RPBE ΔSCF on r2SCAN+rVV10 geometries run on clean TiN(100), surface Ti atom (bonded to 5 N, and to Cl of the adsorbate; 0.1 Å below the adsorbate-free surface's top heavy atom; one of 3 alike) beside reacted SiCl4 (split into Cl3Si (on Ti) and Cl (on Ti)), θ = 0.86 nm⁻² (remark: its lab check passed, but had no case like this; other products may be lower) finished: XPS chemical shift of Ti 2p3/2 from the substrate component = 0.20 eV
DD-PBE0 on HSE06 geometries run on anatase (TiO2), Al at the Ti position, +1 charge state, spin-1, near-Cs symmetry (remark: a lower, rearranged state exists) finished: integrated spin density summed over all Al sites = -0.01 electrons, integrated spin density summed over all O sites = 2.12 electrons, integrated spin density summed over all Ti sites = -0.11 electrons
r²SCAN run on ScRh6P4 in P-6, r2SCAN structure finished: ballistic conductance per unit area across the (0001) plane = 0.359 ×10¹⁵ S/m², ballistic conductance per unit area across the (10-10) plane = 0.148 ×10¹⁵ S/m², ballistic conductance per unit area across the (11-20) plane = 0.152 ×10¹⁵ S/m², ballistic conductance per unit area across the (10-11) plane = 0.313 ×10¹⁵ S/m²
r²SCAN run on amorphous indium gallium zinc oxide with an atomic ratio of In:Ga:Zn = 1:1:2, Zn atom (bonded to 4 O; 3.85 Å from the defect) at an O vacancy holding two H (charge 0; as two H on metals; the missing O was bonded to 2 In and 2 Zn; nearest metals Zn at 2.1 Å, Zn at 2.2 Å, In at 2.2 Å, In at 2.5 Å and Zn at 3.5 Å) (remark: not checked against measurements; a learned potential made the glass; with the core hole its sign may differ) finished: Zn 1s binding energy shift without final-state effects, relative to the Zn average in the defect-free film = -0.55 eV, defect-induced initial-state shift in the Zn 1s binding energy of the same atom = -0.10 eV
r2SCAN+rVV10//rev-vdW-DF2 run on CH2NH2* fragmentation step giving CH2* + NH2* on an Mo(111) slab (remark: not checked against measurements) finished: surface reaction energy ΔE, each adsorbate in its own cell = -0.83 eV
B2GP-PLYP-D3(BJ)//ωB97X-D3(BJ) run on gas-phase DEA reaction InHCl + e⁻ → InH + Cl⁻ (remark: not checked against measurements) finished: thermochemical threshold Eth(0 K) = -0.85 eV
HSE06 run on InGaZnO4 in P2/m, Sn on In's site, with its cations ordered, in its lowest form at each charge (remark: not checked against measurements) finished: formation energy relative to the unstrained crystal at -1.5% hydrostatic volume strain, charge +1, Fermi energy at the valence band edge = 9 meV, formation energy relative to the unstrained crystal at +1.5% hydrostatic volume strain, charge +1, Fermi energy at the valence band edge = -9 meV, strain-induced shift in formation energy under -2% in-plane biaxial strain on (001), q = +1, EF = E_VBM = -214 meV, strain-induced shift in formation energy under +2% in-plane biaxial strain on (001), q = +1, EF = E_VBM = 238 meV, ΔEf (q = +1, EF = E_VBM) at -1% strain under uniaxial stress along [100] = -28 meV, ΔEf (q = +1, EF = E_VBM) at +1% strain under uniaxial stress along [100] = 30 meV
LAK on r2SCAN geometries run on amorphous In-Ga-Zn oxide (In:Ga:Zn = 2:1:1), Ga atom (bonded to 4 O at 1.83 to 1.89 Å), defect-free, quenched sample 5 (remark: such values missed their lab check; a learned potential made the glass) finished: ⁷¹Ga quadrupole coupling constant (C_Q) = -16.8 MHz